compound  symmetry  system  method  remark  result
CaOBr  C2/m, monoclinic  nanosheet, 3-layer-thick film  LDA  -  E_vac − E_VBM 8.0 eV
PdAuNiSn2  P3m1, trigonal  substitutional Sb impurity at the Sn site (next to 3 Ni and 3 Pd), 1 in every 12 substituted  r2SCAN  -  lattice parameter a 4.382 Å; unit-cell edge length c 10.98 Å; average distance from the impurity site to the 6 nearest atoms 2.620 Å; ΔV/V (per-atom volumes) 0.226 %
PtAu5Zn2  Pm, monoclinic  two dopants in close proximity  r2SCAN  doubtful  defect pairing energy (negative when pairing is favourable) -0.154 eV
In5GaTeSe5  P3m1, trigonal  neutral Ga-on-In antisite (site 4 of 5), 36-atom cell, chemical potentials of the pure elements  r²SCAN+rVV10  doubtful: it includes the strain energy of another functional's geometry  formation energy 0.1 eV
Ta6VRu  I4/mmm  W substituting for V, 1 in 4  PBEsol  -  density of electronic states g(E) within roughly 0.4 eV on either side of the Fermi level 0.881 states/eV per atom
beta1-Cu3Al  Fm-3m, cubic  substitutional Hg impurity at the Al site, 1 in every 8 substituted  r2SCAN  -  substitution energy 1.5 eV
CuGeP2  I-42d, tetragonal  -  PBEsol  -  elastic modulus C33 125.3 GPa; elastic modulus C44 29.58 GPa; Voigt-Reuss-Hill Poisson ratio ν_VRH 0.404
Bi2OS2  Cmme, orthorhombic  substitutional As impurity at the S site (4-fold site), 1 in every 12 substituted  rVV10  doubtful  M_tot per cell 0.500 μB; largest single-site spin moment (m_max) 0.213 μB